Calculated properties

Formula & Space group & System & experiment & Method & Remark & Result \\
\hline
palmierite-type strontium orthovanadate & - & +2% (10$\bar{1}$0) biaxial strain, out-of-plane dimension fixed & - & MACE-MPA-0 (machine-learned potential) & - & energy relative to the unstrained cell 6.968 meV/atom; mean in-plane stress, positive in tension 3.535 GPa \\
Li5PO5 & C2/m & - & - & PBEsol & doubtful & mean electron mass 0.78 m_e \\
Hf$_{3}$SbN & Pm$\bar{3}$m & - & - & PBEsol & - & volume 17.3 Å³/atom \\
B2 TiIr & - & 4 GPa & TiIr (phase not stated) at ambient pressure: band gap = 0 eV (a metal, no gap) & AM05 & - & computed band gap 0.00 eV \\